Calculated properties

| formula | system | method | remark | formation energy [eV/atom] |
|---|---|---|---|---|
| TlI | sheet | r2SCAN | doubtful: it includes the strain energy of another functional's geometry | -0.80 |